Simulation summary

Calculations on interstitial O in amorphous Y2O3 (mean over sites, Fermi level at the valence band's top, against O2 molecules) with hybrid DFT (HSE06) (remark: this method failed its lab check; a learned potential made the glass; the carrier often lies away from the defect) yield a formation energy of the defect with charge +1 of -0.86 eV.
With DFT (r2SCAN), we obtain for Ti_i in amorphous La40O60 (at.%) (site-averaged, E_F at the VBM, referenced to ω-Ti) (remark: the same calculation in HSE06 failed its lab check; a learned potential made the glass) a formation energy of the defect with charge +4 of -11.37 eV, a formation energy of the defect with charge +3 of -8.70 eV, a formation energy of the defect with charge +2 of -5.70 eV, a formation energy of the defect with charge +1 of -2.47 eV and a formation energy of the defect with charge 0 of 0.82 eV.
Calculations on Hf_Si in amorphous Si33.33O66.67 (at.%) (average over sites, Fermi level at the valence band maximum, relative to hcp Hf and Si) with DFT (r2SCAN) (remark: the same calculation in HSE06 failed its lab check; a learned potential made the glass; only 2 of 6 sites gave a value) yield a formation energy of the defect with charge +1 of -0.99 eV.
With DFT (r2SCAN), we obtain for Cu on Ge's site in amorphous GeO2 (mean over sites, Fermi level at the valence band's top, against fcc Cu and Ge) (remark: the same calculation in HSE06 failed its lab check; a learned potential made the glass) a formation energy of the defect with charge 0 of 6.10 eV, a formation energy of the defect with charge -1 of 7.40 eV and a formation energy of the defect with charge -2 of 10.48 eV.
Calculations on Cl_O in amorphous Al42.86N14.29O42.86 (at.%) (arithmetic mean over sites, Fermi level at E_V, with respect to molecular Cl2 and molecular O2) with hybrid DFT (HSE06) (remark: this method failed its lab check in oxides; a learned potential made the glass; the carrier often lies away from the defect) yield a formation energy of the defect with charge 0 of 6.04 eV and a formation energy of the defect with charge -1 of 10.15 eV.
With DFT (r2SCAN), we obtain for interstitial F in amorphous Zr2Al2O7 (mean over sites, Fermi level at the valence band's top, against F2 molecules) (remark: the same calculation in HSE06 failed its lab check; a learned potential made the glass) a formation energy of the defect with charge 0 of -1.19 eV and a formation energy of the defect with charge -1 of -0.85 eV.
Calculations on Ba_Al in amorphous Al40O60 (at.%) (averaged over sites, E_F = E_VBM, chemical potentials from bcc Ba and fcc Al) with DFT (r2SCAN) (remark: the same calculation in HSE06 failed its lab check; a learned potential made the glass) yield a formation energy of the defect with charge 0 of 4.64 eV and a formation energy of the defect with charge -1 of 5.03 eV.
Calculations on Cl on O's site in amorphous Si2N2O (mean over sites, Fermi level at the valence band's top, against Cl2 molecules and O2 molecules) with DFT (r2SCAN) (remark: the same calculation in HSE06 failed its lab check in oxides; a learned potential made the glass) yield a formation energy of the defect with charge +1 of 3.03 eV, a formation energy of the defect with charge 0 of 5.25 eV and a formation energy of the defect with charge -1 of 7.35 eV.
Calculations on Ir_Hf in amorphous Hf33.33O66.67 (at.%) (site-averaged, E_F at VBM, μ from fcc Ir and hcp Hf) with DFT (r2SCAN) (remark: the same calculation in HSE06 failed its lab check; a learned potential made the glass) yield a formation energy of the defect with charge +1 of 8.87 eV, a formation energy of the defect with charge 0 of 10.04 eV, a formation energy of the defect with charge -1 of 11.87 eV, a formation energy of the defect with charge -2 of 14.80 eV and a formation energy of the defect with charge -3 of 17.65 eV.
With DFT (r2SCAN), we obtain for Zn_La in amorphous La18.18Si18.18O63.64 (at.%) (site-averaged, E_F at VBM, referenced to hcp Zn and dhcp La) (remark: the same calculation in HSE06 failed its lab check; a learned potential made the glass) a formation energy of the defect with charge 0 of 7.48 eV and a formation energy of the defect with charge -1 of 7.98 eV.
Calculations on F_O in amorphous Ga40O60 (at.%) (arithmetic mean over sites, Fermi level at E_V, with respect to molecular F2 and molecular O2) with DFT (r2SCAN) (remark: the same calculation in HSE06 failed its lab check; a learned potential made the glass; only 2 of 6 sites gave a value) yield a formation energy of the defect with charge 0 of 1.22 eV.
Calculations on B_i in amorphous In40O60 (at.%) (site average, Fermi energy at the valence-band edge, α-rhombohedral B reference) with DFT (r2SCAN) (remark: the same calculation in HSE06 failed its lab check; a learned potential made the glass) yield a formation energy of the defect with charge +3 of -7.46 eV.